First-principles data

With RPBE ΔSCF on r2SCAN+rVV10 geometries, we obtain for a surface W atom (bonded to 10 W, and to Cl and Mo of the adsorbate; 0.1 Å above the adsorbate-free surface's top heavy atom; one of 2 alike) beside reacted MoOCl4 (split into Cl2Mo (on W), O (on W) and 2 × Cl (on W)) on adsorbate-free W(110) (surface concentration Γ = 0.88 nm⁻²) (remark: its lab check passed, but had no case like this; other products may be lower) a binding energy of the W 4f7/2 photoemission line (zero at the Fermi level, calibrated using one measured line) of 31.46 eV and a binding energy offset of the tungsten 4f7/2 photoemission peak from the substrate's own peak of 0.07 eV.